Computed values

* interstitial N at the Σ7 (321)[-111] symmetric tilt grain boundary in CsCl-type RuAl, 1.0 solute atoms per nm²: DFT (PBEsol) (remark: not checked against measurements) segregation energy at the most favourable site relative to the corresponding bulk RuAl site, negative if bound -0.79 eV